Compound; System; Method; Remark; Transition level above valence band of 4H-SiC (+2/+1) [eV]; Transition level above valence band of 4H-SiC (+1/0) [eV]
near-interface carbon interstitial in SiO2/4H-SiC(11-20); 1.3 Å into the amorphous SiO2 from interface 2, bonded to 1 C + 1 H + 1 O + 1 Si at charge +2, bonded to 1 O + 2 Si at charge -2; HISS; "one site in one model; a metastable level in HSE06; the defect moves or rebonds away from this site; the same calculation in HSE06 missed its lab check"; 1.58; 0.55